Cs₂AuBr (P4/mmm), with the lattice vectors of Cs₂AuCl / HSE / mean distance to the nearest neighbour 3.696 Å / mean distance from the Br site to its 8 nearest neighbours 3.686 Å
Cd₂MnI₆ (P3̄1m), with the lattice vectors of Ca₂MnI₆ / r2SCAN+rVV10 / mean distance to the nearest neighbour 2.973 Å / mean distance from the Cd site to its 6 nearest neighbours 3.032 Å
Hf₂TiZrN₄ (P2/m), with the lattice vectors of Hf₂TiNbN₄ / r²SCAN / mean distance to the nearest neighbour 2.206 Å / mean distance from the Zr site to its 6 nearest neighbours 2.242 Å
WRu₂Ag (Cmcm), with the lattice vectors of WRu₂Ir / r²SCAN / mean distance to the nearest neighbour 2.616 Å / mean distance from the Ag site to its 12 nearest neighbours 2.731 Å
BaPdS2O6 (C2/c), on the lattice of BaPdSe2O6 / r²SCAN / mean distance to the nearest neighbour 1.723 Å / mean distance from the S site to its 3 nearest neighbours 1.556 Å
Cd₂PbZnSTe₃ (Amm2), with the lattice vectors of Cd₂HgZnSTe₃ / r²SCAN / mean distance to the nearest neighbour 2.656 Å / mean distance from the Pb site to its 4 nearest neighbours 2.970 Å
CsKS (R3̄m), with the lattice vectors of CsRbS / r²SCAN / mean distance to the nearest neighbour 3.281 Å / mean distance from the K site to its 4 nearest neighbours 3.351 Å
Rb₂MnCl₄Br₂ (I4/mmm), with the lattice vectors of K₂MnCl₄Br₂ / HSE / mean distance to the nearest neighbour 2.597 Å / mean distance from the Rb site to its 12 nearest neighbours 3.565 Å
W, uniaxially strained by +1% along [111], zero transverse strain / r²SCAN / mean distance to the nearest neighbour 2.747 Å / shortest distance from W to its first shell of neighbours 2.747 Å / longest distance from W to its first shell of neighbours 2.771 Å
Zr3Pt2LiZn3 (P-62m), on the lattice of Zr3Pt2PdZn3 / r²SCAN / mean distance to the nearest neighbour 2.648 Å / mean distance from the Li site to its 9 nearest neighbours 2.670 Å
TaGe (Cmcm), with the lattice vectors of HfGe / r²SCAN / mean distance to the nearest neighbour 2.704 Å / mean distance from the Ta site to its 7 nearest neighbours 2.780 Å
TiMoCN (P6̄), with the lattice vectors of ZrMoCN / r²SCAN / mean distance to the nearest neighbour 2.095 Å / mean distance from the Ti site to its first shell of neighbours 2.221 Å